PBEsol predicts that Co1 Ni1 (space group P2/m) has a minimum distance from Ni to any other atom of 2.437 angstrom.